* solution-phase reaction H₂O₂ + Ge(OH)(GeH₃)₂(OGeH₃) → Ge(OH)(OOH)(GeH₃)₂ + GeH₃(OH) (solvent: water), 1 molar in pure water, molecules treated as undissociated, explicit solvent omitted: r²SCAN-D4/SMD//B3LYP-D4 (remark: checked against only a few measurements) Gibbs energy of reaction at 25 °C -2.4 kJ/mol
* interstitial H near the interface of orthorhombic Hf0.5Zr0.5O2(100) on amorphous Al2O3, 0.9 Å into the orthorhombic Hf0.5Zr0.5O2 from interface 2, bonded to 1 O at charge +1, bonded to 1 Al + 1 Hf + 1 Zr at charge -1: DFT-HSE06 (remark: one site in one model; a metastable level; the H stays a proton, with its electrons on the stack's own atoms; this method missed its lab check) transition level above valence band of orthorhombic Hf0.5Zr0.5O2 (+1/0) 4.99 eV, transition level below conduction band of orthorhombic Hf0.5Zr0.5O2 (+1/0) 0.57 eV, transition level above valence band of amorphous Al2O3 (+1/0) 4.50 eV, transition level below conduction band of amorphous Al2O3 (+1/0) 0.94 eV, transition level above valence band of orthorhombic Hf0.5Zr0.5O2 (0/-1) 2.47 eV, transition level below conduction band of orthorhombic Hf0.5Zr0.5O2 (0/-1) 3.09 eV